Computed values

r2SCAN+U predicts that orthorhombic Sc$_2$MnTeO$_8$ [Cmmm] (600 K) has a lattice heat conductivity of 9.8 W/m-K, an isotopically pure lattice thermal conductivity of 9.8 W/m-K, a lattice thermal conductivity including grain-boundary scattering (100 nm grains) of 7.2 W/m-K, a phonon thermal diffusivity of 2.9 mm²/s, a constant-volume volumetric heat capacity ρc_v of 3.37 MJ/(m³ K) and a heat-capacity-weighted mean anharmonic linewidth relative to frequency (%) of 2.4.

r²SCAN predicts that NaEuGeO4 [Pnma] (at 300 K) has a lattice thermal conductivity (κ$_l$) along [100] of 3.0 W/m-K, a lattice thermal conductivity along [010] of 4.2 W/m-K and a lattice thermal conductivity along [001] of 3.6 W/m-K.

r²SCAN predicts that Ca2AlTaO6 [P21/c] (at 600 K) has a lattice thermal conductivity (κ$_l$) along [100] of 3.6 W/m-K, a lattice thermal conductivity along [010] of 3.4 W/m-K and a lattice thermal conductivity along [001] of 3.5 W/m-K.

r²SCAN gives rhombohedral Al$_8$ZrC$_7$ [R-3m] (600 K) a lattice heat conductivity of 8.4 W/m-K, an isotopically pure lattice thermal conductivity of 8.5 W/m-K, a lattice thermal conductivity including grain-boundary scattering (100 nm grains) of 6.7 W/m-K, a phonon thermal diffusivity of 2.7 mm²/s, a constant-volume volumetric heat capacity ρc_v of 3.17 MJ/(m³ K) and a heat-capacity-weighted mean anharmonic linewidth relative to frequency (%) of 2.5.

r2SCAN+rVV10 gives Sr2ZnSbP [P21/m] (at 300 K) a lattice thermal conductivity (κ$_l$) along [100] of 1.5 W/m-K, a lattice thermal conductivity along [010] of 3.8 W/m-K and a lattice thermal conductivity along [001] of 1.4 W/m-K.

r²SCAN predicts that PbFCl-type barium hydride chloride (300 K) has a lattice heat conductivity of 3.6 W/m-K, an isotopically pure lattice thermal conductivity of 3.6 W/m-K, a lattice thermal conductivity including grain-boundary scattering (100 nm grains) of 2.7 W/m-K, a phonon thermal diffusivity of 2.7 mm²/s, a constant-volume volumetric heat capacity ρc_v of 1.35 MJ/(m³ K) and a heat-capacity-weighted mean anharmonic linewidth relative to frequency (%) of 2.5.

r2SCAN+rVV10 gives Mg3Ga2Se6 [R3] (at 600 K) a lattice thermal conductivity (κ$_l$) along [100] of 2.0 W/m-K, a lattice thermal conductivity along [010] of 2.0 W/m-K and a lattice thermal conductivity along [001] of 2.2 W/m-K.

r2SCAN+rVV10 predicts that monoclinic LaSe$_2$ (lanthanum diselenide) [P2$_1$/c] (300 K) has a lattice heat conductivity of 2.6 W/m-K, an isotopically pure lattice thermal conductivity of 2.6 W/m-K, a lattice thermal conductivity including grain-boundary scattering (100 nm grains) of 1.9 W/m-K, a phonon thermal diffusivity of 1.7 mm²/s, a constant-volume volumetric heat capacity ρc_v of 1.54 MJ/(m³ K) and a heat-capacity-weighted mean anharmonic linewidth relative to frequency (%) of 1.3.

r²SCAN gives monoclinic CuTlAsO$_4$ [C2/c] (300 K) a lattice heat conductivity of 1.1 W/m-K, an isotopically pure lattice thermal conductivity of 1.1 W/m-K, a lattice thermal conductivity including grain-boundary scattering (100 nm grains) of 0.95 W/m-K, a phonon thermal diffusivity of 0.53 mm²/s, a constant-volume volumetric heat capacity ρc_v of 2.00 MJ/(m³ K) and a heat-capacity-weighted mean anharmonic linewidth relative to frequency (%) of 3.0.

r²SCAN predicts that hexagonal InGaO3 [P63/mmc] (at 600 K) has a lattice thermal conductivity (κ$_l$) along [100] of 11 W/m-K, a lattice thermal conductivity along [010] of 11 W/m-K and a lattice thermal conductivity along [001] of 10 W/m-K.

r2SCAN+U gives orthorhombic bismuth manganite (300 K) a lattice heat conductivity of 2.1 W/m-K, an isotopically pure lattice thermal conductivity of 2.1 W/m-K, a lattice thermal conductivity including grain-boundary scattering (100 nm grains) of 1.9 W/m-K, a phonon thermal diffusivity of 0.72 mm²/s, a constant-volume volumetric heat capacity ρc_v of 2.87 MJ/(m³ K) and a heat-capacity-weighted mean anharmonic linewidth relative to frequency (%) of 5.8.

r²SCAN gives rhombohedral RhY$_3$O$_6$ [R-3] (300 K) a lattice thermal conductivity (κ$_l$) along [100] of 14 W/m-K, a lattice thermal conductivity along [010] of 14 W/m-K and a lattice thermal conductivity along [001] of 9.4 W/m-K.

r²SCAN gives hexagonal Ba$_3$Te$_2$O$_9$ [P6$_3$/mmc] (300 K) a lattice heat conductivity of 2.1 W/m-K, an isotopically pure lattice thermal conductivity of 2.1 W/m-K, a lattice thermal conductivity including grain-boundary scattering (100 nm grains) of 1.7 W/m-K, a phonon thermal diffusivity of 0.98 mm²/s, a constant-volume volumetric heat capacity ρc_v of 2.14 MJ/(m³ K) and a heat-capacity-weighted mean anharmonic linewidth relative to frequency (%) of 2.7.

r2SCAN+U predicts that hexagonal Ti$_2$MnBa$_3$O$_9$ [P6$_3$mc] (300 K) has a lattice thermal conductivity (κ$_l$) along [100] of 4.9 W/m-K, a lattice thermal conductivity along [010] of 4.9 W/m-K and a lattice thermal conductivity along [001] of 5.1 W/m-K.

r2SCAN+rVV10 predicts that KAlSiS4 [I-4] (at 300 K) has a lattice thermal conductivity (κ$_l$) along [100] of 1.7 W/m-K, a lattice thermal conductivity along [010] of 1.7 W/m-K and a lattice thermal conductivity along [001] of 0.85 W/m-K.

r2SCAN+U predicts that monoclinic Mn(SeO$_3$)$_2$ (manganese(IV) selenite) [P2$_1$/c] (600 K) has a lattice thermal conductivity (κ$_l$) along [100] of 7.5 W/m-K, a lattice thermal conductivity along [010] of 3.4 W/m-K and a lattice thermal conductivity along [001] of 5.6 W/m-K.